Computed values

Q: What does HISS give for an O vacancy with 2 F added, near the interface between amorphous SiO2 and the amorphous InGaZnO4 beneath it (model 2) (in the amorphous InGaZnO4, 1.2 Å away from interface 1) (remark: one site in one model; shallow levels aren't counted)?
A: The charge state stable throughout the band gap of amorphous InGaZnO4 is 0.00 e.

Q: What does HISS give for an O vacancy with added H and F near the interface of amorphous Al2O3 on amorphous InGaZnO4 (1.5 Å into the amorphous InGaZnO4 from interface 1) (remark: one site in one model; shallow levels aren't counted)?
A: The charge state stable throughout the band gap of amorphous InGaZnO4 is 2 e.

Task: estimate the DFT-HSE06 result for interstitial H near the interface of amorphous HfO2 on amorphous InGaZnO4 (1.0 Å into the amorphous InGaZnO4 from interface 2, bonded to 1 O at charge +1, bonded to 1 Hf + 1 In at charge -1) (remark: one site in one model; shallow levels aren't counted).
Answer: charge state stable throughout the band gap of amorphous InGaZnO4 1 e